Computed values

crystal; space group; case; theory; remark; result
CuGa₂SiN₄; P6̄m2; neutral Si vacancy (V_Si), 32-atom cell; PBEsol; doubtful; density of states within about 0.4 eV of the Fermi level 0.392 states/eV per atom
face-centered cubic metallic silver (001) surface; -; 8.1 Å film; PBE; -; density of states within about 0.2 eV of the Fermi level 0.279 states/eV per atom
3C-SiC; F-43m; (110) surface, 10.9 Å film, hydrogen-capped; HSE06@PBE; -; ionization potential 5.7 eV
Be4NiSi; F-43m; -; PBEsol; doubtful; density of states within about 0.4 eV of the Fermi level 0.239 states/eV per atom
Ge₃C; P3m1; neutral Ge vacancy (V_Ge) (site 6 of 6), 32-atom cell; PBEsol; -; "mean outward shift of the defect site's first shell of neighbours -0.017 Å; largest shift of a host atom 2.070 Å"
ordered W₀.₅Mo₀.₅S₂; Pm; neutral antisite W on the Mo sublattice (W_Mo), 36-atom cell, from the pure elements; MACE-MPA-0+D3(BJ) (machine-learned potential); -; formation energy 0.1 eV
Tl₃Al₃Se₅Te; Cm; -; PBE+D3(BJ); -; computed band gap 0.6 eV
HgAl₂Te₄; C2; -; PBEsol+D3; -; computed band gap 1.3 eV
rock-salt indium mononitride (001) surface; Fm3̄m; 9.4 Å film; PBE; doubtful; work function 4.3 eV
bismuth(III) oxychloride; -; atomically thin sheet; PBE; -; electron affinity 4.7 eV
cubic boron monoarsenide (110) surface; -; 15.3 Å film; r2SCAN; -; electron affinity 4.7 eV
dicalcium silicide (111) surface; Fm3̄m; 16.6 Å film; PBEsol; -; ionization potential 2.9 eV
1T-hafnium(IV) sulfide; P3̄m1; atomically thin sheet, 3 layers; r2SCAN; -; hole mass (harmonic mean over directions) 0.312 m_e
ZrVSi (100) surface; P4/nmm; 5.5 Å film; PBE; -; density of states within about 0.2 eV of the Fermi level 1.094 states/eV per atom
Pb₃GeSe₄; I4/mmm; -; B3LYP; -; computed band gap 1.3 eV
MgPb; C2/m; (001) surface, 10.7 Å film; r2SCAN+rVV10; doubtful: it includes the strain energy of another functional's geometry; surface energy 0.5 J/m²
CoNiB₂ (100) surface; P2₁/m; 11.1 Å film; LDA; doubtful: it includes the strain energy of another functional's geometry; surface energy 3.1 J/m²
Sr₂PbHfO₆; Fm3̄m; -; WC; doubtful: it includes the strain energy of another functional's geometry; formation energy -2.5 eV per atom
2H beta-gallium monoselenide; -; atomically thin sheet, 2 layers; r2SCAN+D3(BJ); doubtful; mean electron effective mass 0.16 electron masses
NiFe (001) surface; Pmma; 17.2 Å film; PBEsol; -; "mean distance to the nearest neighbour 2.451 Å; distance between the film's outermost nuclei 15.59 Å; shortest distance between two atoms 2.412 Å"
2H-tungsten(IV) sulfide; -; neutral native S interstitial (Sᵢ), 24-atom cell, W-rich; optB88-vdW; doubtful: it includes the strain energy of another functional's geometry; formation energy 4.7 eV
HfZrTi₂O₈; I4̄; -; WC; doubtful: it includes the strain energy of another functional's geometry; formation energy -3.3 eV per atom
1T-platinum(IV) selenide; -; Bi-for-Se substitution (Bi_Se), under +1.6% of biaxial strain in the (0001) plane, 1 in 18; LDA; -; density of states within about 0.4 eV of the Fermi level 0.273 states/eV per atom
Ni₃PtSi₄; Pm; Ag-for-Ni substitution (Ag_Ni) (site 2 of 3), 1 in 12; LDA; doubtful: it includes the strain energy of another functional's geometry; substitution energy 2.7 eV